First-principles data

* kotoite-type magnesium orthoborate: derived from HSE06, and from the study of self-trapping (r2SCAN, with the carrier's self-interaction removed), with any spin-orbit correction computed bandgap with any SOC correction, minus the depth of the hole polaron level 4.91 eV
* RbB3O5 (rubidium triborate) [P212121], (001) facet: r²SCAN (remark: perhaps lowered by a distortion) surface energy σ 0.52 J/m^2
* La2NiPtO6 [P21/c]: r²SCAN volume 12.4 Å^3/atom
* SrPtBi2 [P4/nmm]: r2SCAN+rVV10 volumetric mass density 10.33 g/cm³, decomposition energy (negative if stable) 68 meV/atom, energy of cohesion 3.88 eV/atom, density of states at the Fermi energy 0.46 per eV per atom